First-principles data

Compound; Symmetry; Method; Result; expt.
hausmannite (Mn3O4); -; DFT-PBE; "calculated density 4.80 g/cm3; energy relative to competing phases -51 meV per atom; E_coh 5.07 eV/atom"; density 4.86 g/cm³ (298 K), cohesive energy 3226.6 kJ/mol (298.15 K, atomisation enthalpy at 298 K)
FeMnHf; Imma; DFT-PBEsol; calculated energy gap 0.00 eV; -
Tm2Ba3O6; R-3c; DFT-HSE06; heat of formation -3.12 eV/atom; -
In2MgTe4; R-3m; DFT-HSE06; calculated energy gap 0.95 eV; -